Computed values

amorphous Ta2O5 with 4.7 OH per nm², carrying the product of O-H* + MoOF4 → O-MoOF3* + HF, reaction MoOF3* + H2 → MoHOF2* + HF, 1.27 nm² cell
functional: r2SCAN+rVV10
remark: not checked against measurements; one patch of a glass that a learned potential made; the precursor's own reaction is doubtful; the slab has a lower form
energy of the adsorbed products relative to the separated reactants: 1.12 eV
reaction energy from the separated reactants to the separated products: 1.56 eV
ΔE$_{des}$ (gaseous product): 0.44 eV

(0001) face of 4H-SiC with a single hydrogen atom on every outermost silicon, reaction Si-H* + MoCl5 → Si-MoCl4* + HCl, surface cell area 0.98 nm²
functional: HSE06-D3(BJ)//r2SCAN+rVV10
remark: not checked against measurements; on the hexagonally stacked one of this polytype's two terraces
reaction energy from the separated reactants to the separated products: 1.06 eV

H-terminated Si(100)-(2×1), one H per surface dimer atom, reaction Si-H* + MoO2(acac)2 → Si-MoO2(acac)* + Hacac (MoO2(acac)2 = bis(acetylacetonato)dioxomolybdenum), surface cell area 2.36 nm²
functional: ωB97M-V//r2SCAN+rVV10
remark: not checked against measurements
energy of the adsorbed products relative to the separated reactants: 0.16 eV
reaction energy from the separated reactants to the separated products: 0.87 eV
ΔE$_{des}$ (gaseous product): 0.71 eV

W(110), with half a layer of O in threefold hollows (2×1), reaction Ru(tmm)(CO)3 → Ru(tmm)(CO)2* + CO* (Ru(tmm)(CO)3 = tricarbonyl(trimethylenemethane)ruthenium), 1.13 nm² cell
functional: optB88-vdW//r2SCAN+rVV10
remark: not checked against measurements
energy of the adsorbed products relative to the separated reactants: -0.97 eV

α-cristobalite SiO$_{2}$(101) surface with 4.9 Cl atoms per nm², reaction Cl* + Hf(MeCp)2Me(OMe) → OMe* + Hf(MeCp)2MeCl (Hf(MeCp)2Me(OMe) = methoxo(methyl)bis(methylcyclopentadienyl)hafnium), surface cell area 1.63 nm²
functional: HSE06-D3(BJ)//r2SCAN+rVV10
remark: not checked against measurements
energy of the adsorbed products relative to the separated reactants: -1.30 eV
reaction energy from the separated reactants to the separated products: -0.78 eV
ΔE$_{des}$ (gaseous product): 0.52 eV

Mo(110) (clean surface), reaction C4H9S* + H2 → BuSH + H* at a full inhibitor layer of butanethiol (bound by BuSH → C4H9S* + ½ H2; 5.9 per nm²), surface cell area 1.54 nm²
functional: optB88-vdW//r2SCAN+rVV10
remark: r2SCAN+rVV10 missed its lab check on layers' densities and losses
reaction energy from the separated reactants to the separated products: 2.00 eV

Cu(111) (clean surface), reaction Ru(EtCp)(NC4H4) → C11H12NRu* + H* (by C-H scission; Ru(EtCp)(NC4H4) = (ethylcyclopentadienyl)(pyrrolyl)ruthenium) at a full inhibitor layer of aniline (bound by aniline → C6H6N* + ½ H2; 5.4 per nm²), less one molecule per cell,, surface cell area 1.48 nm²
functional: r2SCAN+rVV10
remark: not checked against measurements
energy of the adsorbed products relative to the separated reactants: 1.00 eV

amorphous HfO$_{2}$ film surface with an areal OH density of 6.7/nm², reaction imidazole* → imidazole at a full inhibitor layer of imidazole (bound by imidazole + OH* → C3H3N2* + H2O; 3.3 per nm²), surface cell area 1.19 nm²
functional: rev-vdW-DF2//r2SCAN+rVV10
remark: r2SCAN+rVV10 missed its lab check on layers' densities and losses; one patch of a glass that a learned potential made
reaction energy with products at infinite separation: 1.71 eV

bare TiN(100), reaction [C6H6N]* + AlHMe2 → Me* + [C6H6N]AlHMe* (AlHMe2 = hydridodimethylaluminium) at a full inhibitor layer of aniline (bound by aniline → C6H6N* + ½ H2; 4.5 per nm²), less one molecule per cell,, 1.78 nm² cell
functional: rev-vdW-DF2//r2SCAN+rVV10
remark: not checked against measurements
reaction energy from the separated reactants to the separated products: 1.22 eV

clean NiSi(010) facet (space group No. 62 in the Pnma setting, shortest lattice vector b), reaction Mo(CO)6 → MoC5O5* + CO*, surface cell area 1.13 nm²
functional: rev-vdW-DF2//r2SCAN+rVV10
remark: not checked against measurements; the slab has a lower form
energy of the adsorbed products relative to the separated reactants: -1.79 eV

native oxide of Co metal (wurtzite CoO(0001) model, 5.7 bridging OH groups per nm²), reaction Ru(tmm)(CO)3 → C7H5O3Ru* + H* (by C-H scission, and then H2O leaves to the gas; Ru(tmm)(CO)3 = tricarbonyl(trimethylenemethane)ruthenium) at a full inhibitor layer of butanethiol (bound by BuSH + OH* → C4H9S* + H2O; 5.7 per nm²), less one molecule per cell,, surface cell area 1.40 nm²
functional: rev-vdW-DF2//r2SCAN+rVV10
remark: not checked against measurements; this method nearly closes the oxide's gap
energy of the adsorbed products relative to the separated reactants: 2.11 eV
reaction energy from the separated reactants to the separated products: 2.30 eV

Ru(0001) (clean surface), reaction [C3H3N2]* + HfCl4 → Cl* + [C3H3N2]HfCl3* at a full inhibitor layer of imidazole (bound by imidazole → C3H3N2* + ½ H2; 4.4 per nm²), surface cell area 1.57 nm²
functional: rev-vdW-DF2//r2SCAN+rVV10
remark: not checked against measurements
energy of the adsorbed products relative to the separated reactants: -1.45 eV

Pt(111) (clean surface), reaction MoO2Cl2 → MoO2Cl* + Cl* at a full inhibitor layer of butylphosphonic acid (bound by BuPO3H2 → PC4H10O3* + ½ H2; 4.8 per nm²), surface cell area 1.67 nm²
functional: rev-vdW-DF2//r2SCAN+rVV10
remark: not checked against measurements
energy of the adsorbed products relative to the separated reactants: 0.27 eV

adsorbate-free (111) surface of CoSi$_{2}$ whose outermost trilayer is Si-Co-Si, reaction MoF6 → MoF5* + F*, surface cell area 1.10 nm²
functional: r2SCAN+rVV10
remark: not checked against measurements; a structure isn't fully relaxed; other bonds change too
energy of the adsorbed products relative to the separated reactants: -3.22 eV

clean Ge(100)-p(2×2) with buckled dimers, reaction Si2H6 → SiH3* + SiH3*, surface cell area 1.28 nm²
functional: optB88-vdW//r2SCAN+rVV10
remark: not checked against measurements
energy of the adsorbed products relative to the separated reactants: -1.49 eV

AlN(0001), with NH2 on three in four of the top Al atoms and NH3 on the rest, carrying the product of N-H* + Ru(EtCp)(dmpd) → N-Ru(EtCp)* + Hdmpd, reaction Ru(EtCp)* + H2 → RuH* + EtCpH, surface cell area 1.00 nm²
functional: optB88-vdW//r2SCAN+rVV10
remark: not checked against measurements; the polar slab has an unscreened field; the precursor's own reaction is doubtful
energy of the adsorbed products relative to the separated reactants: 0.87 eV